Calculated properties

[r²SCAN] La2NS (No. 194), (10-10) surface plane: work function Φ = 2.26 eV
[LDA] LaNiSi2 (No. 63), (001) surface plane, spin-paired calculation: work function Φ = 3.98 eV
[PBEsol] Ti2ReN4 (No. 129), (001) surface plane: work function Φ = 5.88 eV
[r2SCAN+rVV10] CoTe3 (No. 58), (103) surface plane, spin-paired calculation: work function Φ = 4.90 eV
[r²SCAN] CrTi2VN4 (No. 119), (100) surface plane: work function Φ = 3.23 eV
[r²SCAN] AgGaAl2C (No. 166), (01-18) surface plane: work function Φ = 3.93 eV
[r²SCAN] Y2Ni2Sn (No. 71), (001) surface plane, spin-paired calculation: work function Φ = 2.33 eV
[r2SCAN+rVV10] PdTe3 (No. 164), (02-21) surface plane: work function Φ = 5.12 eV
[r²SCAN] Mn2FeRh3 (P-3m1), (10-12) surface: work function Φ = 4.48 eV
[r²SCAN] Au3Zn (No. 139), (101) surface plane: work function Φ = 4.91 eV
[r²SCAN] ZrReSi (No. 189), (10-10) surface plane: work function Φ = 3.99 eV
[r²SCAN] Ta4MnAl7 (No. 166), (02-21) surface plane: work function Φ = 4.13 eV
[r²SCAN] ThZr5C3N3 (No. 11), (001) surface plane: work function Φ = 1.77 eV
[r²SCAN] Cu7Ag (No. 47), (013) surface plane: work function Φ = 4.65 eV
[r²SCAN] TiNb3SiS4 (I4/mcm), (210) surface: work function Φ = 5.40 eV
[r2SCAN+rVV10] Na6BiS2 (P-3m1), (01-11) surface: work function Φ = 2.91 eV
[r²SCAN] NbOsSi (No. 62), (112) surface plane: work function Φ = 4.68 eV
[r²SCAN] TiV2Ru2 (No. 139), (105) surface plane: work function Φ = 4.58 eV
[r²SCAN] Mn3Fe2Ge3 (No. 193), (10-12) surface plane: work function Φ = 4.45 eV
[r²SCAN] Ta2NiRhBe2 (Cmcm), (100) surface, no spin: work function Φ = 4.73 eV
[r²SCAN] MgPtGa2 (No. 63), (112) surface plane: work function Φ = 4.23 eV
[r²SCAN] Mn11Ge8 (No. 62), (100) surface plane: work function Φ = 4.61 eV
[r²SCAN] Hf2Zr6N (No. 164), (01-13) surface plane: work function Φ = 3.76 eV
[r²SCAN] Ac3Cu4Si4 (No. 71), (001) surface plane: work function Φ = 2.33 eV